Calculated properties

According to r2SCAN molecular dynamics, the recoil ejection of HfCl2 from the surface of initially bare monoclinic HfO2(-111), then modified (O replaced by 2 Cl: 0.8 per nm²) (kick along the outward normal to the group HfCl2 as a whole with ligands that it shared with its neighbours, which has 5 Hf-O and 3 Cl-Hf bonds to the surface and whose Hf lies 1.77 Å below the highest atom, 1.31 nm² cell at 0 K, one trajectory after a recoil of 17.1 eV) (remark: may be off, as the trajectory didn't conserve energy well) has an ejection angle from the surface normal as the HfCl₂O clears the surface of 65 deg, an E_trans,∥(HfCl₂O) on clearing the surface of 1.27 eV, a rotation-vibration kinetic energy of the HfCl₂O fragment as it breaks free of the surface of 0.43 eV, a slab KE as the HfCl₂O fragment clears the surface of 2.45 eV and a greatest atomic displacement in the substrate at the instant the recoiling HfCl₂O escapes of 0.84 angstrom.

According to r2SCAN + T-matrix, K on C's site in C (space group Fd-3m) (charge +1, 2 unpaired electrons) (remark: not checked against measurements; leaves out scattering by the defect's spin or reorientation) has a frequency of the lowest phonon-scattering resonance, sharp or broad, determined from scattering phase shifts of 7.5 THz.

According to rev-vdW-DF2, Hhfac adsorbed on Ir(100) (Hhfac: hexafluoroacetylacetone (enol)) (remark: this method missed its lab check on binding energies) has a harmonic free energy of adsorption at 10 Pa and 200 °C of -0.91 eV, a harmonic free energy of adsorption at 10 Pa and 300 °C of -0.59 eV and a harmonic free energy of adsorption at 10 Pa and 400 °C of -0.28 eV.

At the HSE06 ΔSCF level, a Si atom (bonded to 4 N at 1.69 to 1.94 Å; 2.7 Å from the defect's centre; 6.4 Å into the amorphous Si3N4 from the other interface) at an N vacancy (charge +1; 6.2 Å into the amorphous Si3N4 from the interface) in a stack of Si₃N₄ with an overlayer of SiO₂ (remark: atoms' shifts narrowly missed their lab check; one small model of the interface; the frozen core made Si's shifts 12% too large in test molecules) shows a Si 2p chemical shift from the average binding energy in the bulk-like region of the amorphous Si₃N₄ in the absence of the defect of 1.18 eV.